DFT results

crystal; symmetry; system; method; remark; result
monoclinic HfO2; P21/c; Nb on Hf's site next to interstitial F, charge -2, spin 1, about C1 symmetry, nucleus: Hf with 7 O at 2.07 to 2.23 Å, 3.47 Å from the atom with the most spin; HSE06; -; "spin-up minus spin-down electron count in the atom's Voronoi cell 0.005 electrons; integrated d spin density inside the atomic PAW sphere 0.005 electrons"
non-crystalline Ga-Zn oxide of metal composition Ga:Zn = 1:2; -; "Ga atom (bonded to 4 O; 2.12 Å from the defect) at an O vacancy with one H 4.0 Å away (charge -1; as H on metal; the missing O was bonded to 1 Ga and 2 Zn; the metals nearest to the vacant site are Zn at 1.4 Å, Zn at 1.7 Å, Ga at 2.1 Å, Ga at 3.1 Å and Zn at 3.2 Å)"; r2SCAN; "such values missed their lab check; a learned potential made the glass; metals trap two of the electrons, and in HSE06 such forms are almost never as stable as charge +1"; "⁷¹Ga QCC (C_Q) 35.7 MHz; electric-field-gradient (EFG) asymmetry η 0.43"
Ru(acac)3* ⟶ Ru(CH3C(O)CHC(CH2)O)(acac)2* + H* over Ru(0001) at a precoverage of 15.7 Zn nm⁻²; -; 1.59 nm² cell, acac: acetylacetonate; harmonic transition-state theory on optB88-vdW//rev-vdW-DF2; "the same calculation in rev-vdW-DF2 missed its lab check on clean surfaces' barriers; may be too fast, as any rise to the separated fragments isn't counted"; "log10(kf/s⁻¹) at 200 °C -0.9; log10(kf/s⁻¹) at 300 °C 1.4; log10(kf/s⁻¹) at 400 °C 3.0; log10 of the fraction of gas-phase collisions with the surface that lead to reaction at 300 °C -11.8"
perovskite-type CaTiO3 co-doped on the Ti sublattice with 1 Mg and 1 W per 8 formula units; -; most stable arrangement identified, P1 cell fully relaxed at 0 GPa; r2SCAN+rVV10; not checked against measurements; "fraction of O character at the top of the valence band 0.93; Ti character of the CBM 0.57; W character of the CBM 0.31; O character of the CBM 0.11"
β-Si3N4(0001) surface with 6.0 Cl atoms and 6.0 NH groups per nm²; -; "etch step (*N)SiCl3 + HCl(g) → *NH + SiCl4(g) (HCl breaking the last Si-N back bond; once the site has reacted with 2 HCl), 1.50 nm² surface cell"; RPBE//r2SCAN+rVV10; "r2SCAN+rVV10 missed its lab check on barriers; includes the strain of a crowded layer"; "E_act (adsorbed reactants → TS) 1.70 eV; transition-state energy relative to the separated reactants 1.76 eV; transition-state energy relative to the adsorbed products 3.52 eV; overall activation energy (maximum energy rise from any state to any later state, desorption included) 1.76 eV"
cubic Al3As4In; P-43m; Pd incorporated on the Al sublattice, ordered alloy; HSE06; less sure for a partly filled d or f shell; "(0/+) level relative to the valence band maximum 0.42 eV; (0/+) level's depth below the conduction band minimum 1.73 eV; (-/0) level relative to the valence band maximum 0.83 eV; (-/0) level's depth below the conduction band minimum 1.32 eV; (2-/-) level relative to the valence band maximum 1.52 eV; (2-/-) level's depth below the conduction band minimum 0.63 eV"
wurtzite zinc oxide; P63mc; interstitial S diffusion, path: the lowest for long-range travel within one plane, charge +2; HSE06; not checked against measurements; migration barrier 1.34 eV
bare θ-TaN(0001), ending in Ta; -; "F atom (in F4Mo; bonded to Mo, and to Ta of the surface; one of 2 alike) of reacted MoF6 (split into F4Mo (on Ta) and 2 × F (on Ta)), θ = 1.12 nm⁻²"; RPBE ΔSCF on r2SCAN+rVV10 geometries; "its lab check passed, but had no case like this; the surface is metastable, as it has a lower form; other products may be lower"; binding energy of the F 1s photoemission line (zero at the Fermi level, calibrated using one measured line) 684.97 eV
gas-phase Co(acac)2 + HI → Co(acac)I + Hacac; -; Hacac: acetylacetone (enol), acac: acetylacetonate; r2SCAN-D4//ωB97X-D3(BJ); the same calculation in ωB97M-V missed its lab check on transition metals' reaction enthalpies; enthalpy change from reactants to products at 298 K 16.0 kJ/mol
α-quartz silica; -; complex formed by S incorporated on the O sublattice and B incorporated on the Si sublattice, charge +2, spin 1/2, about C1 symmetry, nucleus: S with 1 O at 1.58 Å and 1 Si at 2.36 Å, part of the defect and with the most spin; r2SCAN on HSE06 geometries; -; spin-up minus spin-down electron count in the atom's Voronoi cell 0.702 electrons
a-InGaZnO (In:Ga:Zn = 1:4:1); -; "O atom (neighbours Ga at 1.87 Å (which has 5 O), In at 2.06 Å (5 O), In at 2.13 Å (6 O); 2.66 Å from the defect) at an O vacancy holding one H (charge -1; as H on metal; the missing O was bonded to 2 Ga and 1 Zn; nearest metals Zn at 1.6 Å, Ga at 1.7 Å, Ga at 1.9 Å, Ga at 3.2 Å and Ga at 3.2 Å)"; r2SCAN; "such values missed their lab check; a learned potential made the glass; metals trap two of the electrons, and in HSE06 such forms are almost never as stable as charge +1"; "NQCC C_Q for ¹⁷O 4.72 MHz; electric-field-gradient (EFG) asymmetry η 0.50"
F-precovered (4.8 atoms/nm²) Si termination of tetragonal WSi2(112) with one H adatom added; -; surface cell area 1.24 nm²; r2SCAN+rVV10//rev-vdW-DF2; the same calculation in rev-vdW-DF2 missed its lab check on clean surfaces; "E_form (ref. H2(g)) -0.41 eV; change in adsorption energy relative to the clean surface (positive = weaker binding) 0.27 eV"
cubic RuSi (ruthenium monosilicide); Pm-3m; Pd diffusion via vacancies, Si-site substitutional–vacancy pair, vacancy also on the Si site; optB86b-vdW on r2SCAN geometries; "the same calculation in r2SCAN missed its lab check; may not be converged with the cell's size"; activation energy of diffusion at a fixed vacancy concentration 2.98 eV
4H-SiC(0001), with one OH on each top Si atom; -; ordered monolayer of the silanetriol C7H10O3Si (O-H* + R-Si(OH)3 → O-Si(OH)2R* + H2O, R = benzyl), 4.88 molecules per nm², 2 per cell; r2SCAN+rVV10 on rev-vdW-DF2 geometries; "this kind of calculation missed its lab check; on the hexagonally stacked one of this polytype's two terraces; such changes were mostly too negative; the silanes aren't cross-linked; the uncoated slab has two close forms, which differ in work function"; surface-dipole contribution to the work function change on coating (vacuum-level step, no band bending) 0.14 eV
bare Cu(110); -; "Zn atom (in C2H5Zn; bonded to C, and to 5 Cu of the surface) of the adsorbed product of the step ZnEt2 → ZnEt* + Et*, coverage 0.93 per nm²"; RPBE ΔSCF on r2SCAN+rVV10 geometries; "not checked against measurements; the product may have lower forms"; work-function-corrected Zn 2p3/2 core-level shift relative to Zn bonded to 2 C in gaseous ZnEt2 (adsorbate-free surface Φ added) -2.93 eV
dimerized Si(100) (2×1) with a single Cl chemisorbed on every dimer atom; -; one impact of a neutral 25 eV Ne atom, perpendicular incidence, path 1.91 Å from one Si lying 1.2 Å below the top and 0.14 Å from a second Si lying 2.5 Å below the top, slab temperature 0 K, at the time of largest force on the projectile; RPBE on r2SCAN geometries; "not checked against measurements; one trajectory, not a mean"; potential energy with respect to the substrate at rest and the projectile at infinite separation 16.88 eV